Computed values

Q: What does HSE06+SOC give for holes in Bi1 Lu1 O2 [R-3m]?
A: The Seebeck coefficient S at room temperature and doping concentration 1e+18 cm⁻³ is 0 μV K⁻¹, the Seebeck coefficient S at room temperature and doping concentration 1e+19 cm⁻³ is 0 μV K⁻¹, the Seebeck coefficient S at room temperature and doping concentration 1e+20 cm⁻³ is 2 μV K⁻¹ and the Seebeck coefficient S at room temperature and doping concentration 1e+21 cm⁻³ is -1 μV K⁻¹.